Q: What does GGA-PBEsol give for RuAl7 (Pmmm)?
A: The bulk modulus is 110 GPa.

Task: estimate the PBE0 result for Cd3ZnS3Te (P3m1) (+3% biaxial strain in the (0001) plane).
Answer: theoretical band gap 1.4 eV

Q: What does DD-PBE0+SOC give for LaAgMoWO8 (I-4)?
A: The theoretical band gap is 5.0 eV.

Q: What does HSE06+BSE give for Si2N2O (Cmc21)?
A: The refractive index at 589 nm with excitons is 1.895.
In experiments on Si2N2O (Cmc21), the refractive index is 1.74 (sinoite, at 589 nm, least principal value).

Q: What does r²SCAN give for monoclinic AlNbO₄ (C2/m) (remark: without LO-TO splitting)?
A: The highest zone-center phonon frequency is 942 cm-1.

Task: estimate the PBEsol+DMFT result for SnTiGe₂Te₂ (P4mm) (uniaxial [001] strain of +2.4%).
Answer: theoretical band gap 0.0 eV

Q: What does optB88-vdW give for Zn₂GeSiP₄ (I4̄) (remark: doubtful)?
A: The mean electron effective mass is 0.47 m_e.

Task: estimate the MS2 result for CaMg2VO4 (Cmmm) (remark: not the ground state).
Answer: net magnetic moment 0.4 μB/atom